With DFT-PBEsol, we obtain for Mo3Nb2Ta4W3 (I4/mmm) a longitudinal speed of sound in a polycrystal of 4.962 km/s, a transverse speed of sound in a polycrystal of 2.394 km/s and an elastic Debye temperature of 315.3 K.

Calculations on B4NP2As (Pmm2) with GFN1-xTB (tight binding) yield a shear modulus (Hill average) of 132.8 GPa, a Young's modulus (Hill average) of 321.2 GPa, a Poisson's ratio (Hill average) of 0.209, a Vickers hardness (empirical estimate) of 20.06 GPa, a longitudinal speed of sound in a polycrystal of 9.795 km/s and a transverse speed of sound in a polycrystal of 5.941 km/s.

Calculations on rock salt cadmium selenide with DFT (LDA) (remark: without LO-TO splitting) yield a highest zone-center phonon frequency of 108 cm⁻¹. Measurements on CdSe (wurtzite, P63mc) find a zone-centre TO phonon of 165 cm⁻¹ (single crystal, 300 K, average of A1 and E1, unpolarised light, far-infrared reflectivity).

With hybrid DFT (HSE06), we obtain for F7In2K (Cmmm) a theoretical smallest direct gap of 6.207 eV.

Calculations on LaHfGe (Fmmm) with DFT-PBEsol yield a volume of 24 Å³ per atom.

Calculations on LaHgPO (P4/nmm) with MACE-MPA-0 (machine-learned potential) yield a formation energy of -1.7 eV per atom.

With PET-MAD-S 1.6 (machine-learned potential), we obtain for RhPdZnAl (P4mm) an elastic constant C44 of 97.02 GPa, a Poisson's ratio (Hill average) of 0.298, a longitudinal speed of sound in a polycrystal of 5.229 km/s, a transverse speed of sound in a polycrystal of 2.804 km/s and an elastic Debye temperature of 390.0 K.

Calculations on AlCuLaSi2 (I-4m2) with v2-sregTM yield a theoretical band gap of 0.0 eV.

Calculations on Nb5Pd (Cmmm) (-2% biaxial strain in the (010) plane) with r2SCAN+D3(BJ) yield a volume of 17 Å³ per atom.

With DFT-PBEsol, we obtain for NbNiTi (Ima2) a volume of 15 Å³ per atom.

Calculations on ordered SrCaMgAs0.5P1.5 (Cm) with r2SCAN+D3(BJ) yield a volume of 25 Å³ per atom.

Calculations on HfNbF6 (Fm-3m) with DFT-PBEsol (remark: doubtful: a missing or small moment may come from starting with too little spin, or none) yield a volume of 18 Å³ per atom.

Calculations on Al4AsN3 (P3m1) with DFT-PBEsol yield a density of states within about 0.2 eV of the Fermi level of 0.168 states/eV per atom.

With DFT (r2SCAN), we obtain for CInNiRh2 (P4/mmm) a volume of 13 Å³ per atom.

With SCAN+rVV10, we obtain for Sr2HfZrO6 (Cm) a theoretical band gap of 4.2 eV.

Calculations on B2NiY (Amm2) (at p = 6 GPa) with r2SCAN+rVV10+SOC yield a theoretical band gap of 0.0 eV.